Computed values

DFT (LDA) run on Sn3Ge8C [No. 6], neutral C self-interstitial, 24-atom simulation cell finished: density of states within about 0.4 eV of the Fermi level = 0.197 states/eV per atom
DFT (r2SCAN) run on Al4Tl4P4Sb3As [No. 156] finished: density of states within about 0.4 eV of the Fermi level = 0.126 states/eV per atom
DFT (LDA) run on MoSi [No. 198], Si-site Ga, doped with 25% gallium (remark: doubtful: the average over energy may be far from the value at the Fermi level itself, and can even change the other way) finished: density of states within about 0.4 eV of the Fermi level = 0.587 states/eV per atom
DFT (LDA) run on Ti2CN [No. 166], neutral interstitial H, 28-atom simulation cell finished: density of states within about 0.4 eV of the Fermi level = 0.319 states/eV per atom
DFT (PBEsol) run on In5PSb4 [No. 160], Sb-site Si (site 4 of 4), substitution level 1/12 (remark: doubtful: it relaxed to a cell whose proportions differ from the given one's by over 8%) finished: density of states within about 0.4 eV of the Fermi level = 0.137 states/eV per atom
revPBE run on cubic perovskite TaSrO3 [No. 221] finished: density of states within about 0.4 eV of the Fermi level = 0.236 states/eV per atom
LAK run on Al3CuPt [No. 164] finished: density of states within about 0.4 eV of the Fermi level = 0.171 states/eV per atom
DFT (PBE) run on PdFe [No. 166] finished: density of states within about 0.4 eV of the Fermi level = 0.968 states/eV per atom, spin polarisation near the Fermi level = -64.69 %, largest spin moment on one atom = 2.956 μB; vs lab value: PdFe (CuAuI type, P4/mmm): ordered moment 2.85 μB (for Fe)